Calculated properties

According to PBEsol, HfO2: the (−111) surface of monoclinic HfO2 with 3 F and 3 H added, structure 646a58 has an energy referenced to the starting point of -1.01 eV.

According to r2SCAN, Ge: germanium with 2 C and 1 P added, and 4 Ge removed, in charge state +1, structure 8ca79b has an energy referenced to the starting point of -0.33 eV.

At the PBEsol level, Si: silicon with 3 Si added, in charge state +2, structure eb6031 shows an energy referenced to the starting point of -0.22 eV.

At the r2SCAN level, Cu: the Cu(111) surface with 1 Cl, 2 O and 1 H added, structure 820a7a shows an energy referenced to the starting point of -1.10 eV.